Simulation summary

crystal	functional	remark	log10(k∞/cm³ molecule⁻¹ s⁻¹) at 100 °C	log10(k∞/cm³ molecule⁻¹ s⁻¹) at 200 °C	log10(k∞/cm³ molecule⁻¹ s⁻¹) at 300 °C	log10(k∞/cm³ molecule⁻¹ s⁻¹) at 400 °C
gas-phase ligand-exchange reaction MoCl4 + Zn(C2H5)2 → Mo(C2H5)Cl3 + Zn(C2H5)Cl	transition-state theory with Eckart tunneling on ωB97M-V//ωB97X-D3(BJ)	not checked against measurements; a lower saddle may exist; overstated, as the saddle lies below the reactants	-14.6	-14.8	-14.9	-14.9
SnCl4 + SiH4 → Sn(SiH3)Cl3 + HCl (silylation, gas phase)	transition-state theory with Eckart tunneling on r2SCAN-D4//ωB97X-D3(BJ)	not checked against measurements	-36.4	-31.4	-28.0	-25.6